With DFT-r2SCAN, we obtain for an O atom (bonded to 2 In and 1 Ga; 3.54 Å from the defect) at interstitial H (charge -1; as a hydroxyl; nearest metals Ga at 2.4 Å, Ga at 2.5 Å, In at 2.7 Å, Ga at 2.8 Å and In at 3.0 Å) in amorphous InGaO_x (In/Ga = 3/1) (remark: not checked against measurements; a learned potential made the glass; it may ionize in a larger cell; metals trap two of the electrons, and in HSE06 such forms are almost never as stable as charge +1; includes a lasting rearrangement of the glass; without the cell's charged background, about 0.2 eV higher per unit of positive charge; with the core hole its sign may differ) an initial-state O 1s binding energy relative to the average for oxygen in the defect-free film of -0.49 eV and an O 1s binding energy shift without final-state effects, relative to the same atom in the absence of the defect of -0.16 eV.
Calculations on a Ga atom (bonded to 5 O; 3.43 Å from the defect) at an O vacancy (charge 0; the missing O was bonded to 3 In; nearest metals In at 1.9 Å, In at 2.0 Å, In at 2.1 Å, Zn at 2.9 Å and Ga at 3.4 Å) in amorphous InGaZnO4 generated with a cooling rate of 3 K/ps with DFT-r2SCAN (remark: such values missed their lab check; a learned potential made the glass) yield a ⁷¹Ga quadrupole coupling C_Q (eQV_zz/h) of -20.9 MHz and an EFG asymmetry parameter η of 0.76.
Calculations on C (space group Fd-3m, No. 227) (strained along the (100) plane normal, no lateral cell relaxation) with RPBE (remark: past the first instability in r2SCAN) yield a true tensile stress σ at ε = 33% of 208.1 GPa, a true tensile stress σ at ε = 36% of 214.2 GPa, a true tensile stress σ at ε = 39% of 214.6 GPa, a true tensile stress σ at ε = 42% of 211.6 GPa and a true tensile stress σ at ε = 45% of 204.5 GPa.
Calculations on a Ga atom (bonded to 5 O; 3.19 Å from the defect) at interstitial H (charge +1; as a hydroxyl; nearest metals Ga at 2.5 Å, Ga at 2.6 Å, Ga at 2.6 Å, Ga at 3.2 Å and Ga at 3.3 Å) in Ga2O3 (amorphous) with DFT-r2SCAN (remark: such values missed their lab check; a learned potential made the glass) yield a ⁷¹Ga quadrupole coupling C_Q (eQV_zz/h) of -13.0 MHz and an EFG asymmetry parameter η of 0.56.
With HSE06 on r²SCAN geometries, we obtain for 4H-SiC (P63mc) with a substitutional Sb concentration of 1.0×10²¹/cm³ (2.08% of C lattice sites) (dopants: neutral and periodic, site: hexagonal, neighbors: 4 Si, lattice: undoped r2SCAN, site symmetry: 3m, SOC: off) (remark: this method missed its lab check; another form is close in energy, and other methods may prefer it) a Drude effective mass of the dopant-free host with as many conduction electrons, modelled with rigid bands of 0.421 m_e and a bare plasma frequency ω_p of the pristine host under rigid-band n-type doping to the same carrier density of 1.82 eV.
Calculations on a freestanding 1.75-nm-thick (0001)-oriented thin film of MoP (space group P-6m2, No. 187) (11 atomic layers, Mo-terminated on both sides, ordered H adlayer of 5.5 atoms/nm² on the top surface) with RPBE on rescaled r²SCAN geometries yield an electronic density of states D(E_F) per atom of the conducting material of 0.576 states/(eV atom).
Calculations on a neutral Ar atom interacting with a neutral Sr atom in vacuum (lowest-lying state found, unrestricted orbitals) with scalar-relativistic r²SCAN yield a twice the total spin projection (2S_z) at 0.6 Å of 0.00, a twice the total spin projection (2S_z) at 0.7 Å of 0.00, a twice the total spin projection (2S_z) at 0.8 Å of 0.00, a twice the total spin projection (2S_z) at 0.9 Å of 0.00, a twice the total spin projection (2S_z) at 1 Å of 4 and a twice the total spin projection (2S_z) at 1.1 Å of 4.
With r²SCAN on r²SCAN+rVV10 geometries, we obtain for a C atom (bonded to H, 2 C and Hf; one of 5 alike) of intact adsorbed HfCp(NMe2)3 on clean monoclinic HfO2(-111) slab (adsorption density 0.76 nm⁻²) an initial-state Bader charge of C (no core hole) of -0.20 e, a C Bader charge (core-hole state, incl. hole charge) of -1.28 e, a Bader electrons gained by the adsorbate upon core-hole creation (overestimates the charge transfer) of 0.18 and a max–min spread in initial-state C 1s chemical shifts among like atoms of 0.10 eV.
With PBE0-D3(BJ)/SMD//B3LYP-D4, we obtain for the aqueous cleavage of the Si-O bond of SiH2(SiH3)-OH (a cluster model of silicon) by F⁻ (3 additional explicit water molecules, 1 M etchant, associative mechanism) (remark: this method missed its lab check; no saddle was found, so a constrained structure stands in for it) a first transition-state free energy referenced to the reactants at infinite separation (silicon–fluorine bond formation, 25 °C) of 47.6 kJ mol⁻¹ and a Gibbs free energy of TS2 (Si–O bond cleavage with H transfer) relative to the separated reactants at 25 °C of 81.2 kJ mol⁻¹.
With DFT-r2SCAN, we obtain for the coherent twin boundary with (111) as the twin plane in Rh (space group Fm-3m, No. 225) (normal strain of +3% across the plane (positive = tensile), σ_⊥ held at the resulting value and its work included) (remark: not checked against measurements) a fault energy per unit area of 108 mJ/m².
Calculations on Y on In's site at the coherent twin boundary on (111) in InAs (space group F-43m) (a rotation twin, charge 0) with DFT-r2SCAN yield a QTAIM charge of Y in the site adjacent to the fault plane of 1.82 e, a d_min(Y–X) at the site nearest the fault plane, X = any neighboring atom of 2.759 Å, a QTAIM charge of Y at a site remote from the fault of 1.82 e, a d_NN(Y) far from the fault of 2.762 Å and a relaxation volume far from the fault of 11.2 Å3.
Calculations on gaseous PO(OH) (name: hydroxooxophosphorus) with B2GP-PLYP-D3(BJ)//ωB97X-D3(BJ) (remark: not checked against measurements) yield an IP_vert of 11.36 eV, an adiabatic ionization energy of 10.93 eV, an EA_ad of 0.30 eV and a vertical electron detachment energy of the anion of 0.55 eV.
Calculations on Sc on Hf's site next to interstitial H in HfZrO4 (space group Pc) (polar orthorhombic phase, Hf and Zr in alternate (001) planes, charge 0, C1 symmetry, local vibrational mode: the highest of 3, mainly a stretch of O-H) with DFT-r2SCAN yield a 1D anharmonic fundamental frequency along this mode of 3444 cm-1, a first overtone ν_02 (anharmonic) of 6709 cm-1, a ν_anh(0→1) with D replacing H of 2539 cm-1, an anharmonic isotopic frequency ratio ν_H/ν_D of 1.356 and a relative anharmonic shift from the harmonic wavenumber of -4.8 %.
Calculations on fluorine at an interstitial site (F_i) in Al3Sc (space group Pm-3m, No. 221) (most favorable position, F surrounded by 3 Al and 1 Sc atoms) with DFT-r2SCAN yield a shortest F-Al interatomic distance of 1.94 Å, a shortest F-Sc interatomic distance of 2.21 Å and a distance between the F atom and the closest Al site of the perfect lattice of 1.69 Å.
Calculations on Mo2CoB2 (space group Immm, No. 71) with DFT-r2SCAN (remark: not checked against measurements) yield an open-sheet share of the Fermi surface area of 86 % and a closed hole pocket share of the Fermi surface area of 14 %.
With rev-vdW-DF2, we obtain for CH3C(a) → CH3(a) + C(a) on the molybdenum (111) surface a d(C–C) at the saddle point for the bond being cleaved of 2.13 Å, a modulus of the imaginary harmonic frequency of the transition structure on a rigid slab of 327 cm-1, a net charge on the adsorbate at the saddle point (Bader partitioning) of -1.23 e and a ZPE(TS) − ZPE(reactant state) of -0.08 eV.